DFT results

Compound  Symmetry  Case  Method  Result
cubic Pt7Al  Fm-3m  uniaxial [111] strain of +3%  MACE-MPA-0 (machine-learned potential)  energy relative to the unstrained cell 10.03 meV/atom; uniaxial stress, positive in tension 6.865 GPa
cubic CrRh3  Pm-3m  -1% equibiaxial strain in (001)  MACE-MPA-0 (machine-learned potential)  energy relative to the unstrained cell 4.173 meV/atom; mean in-plane stress, positive in tension -4.913 GPa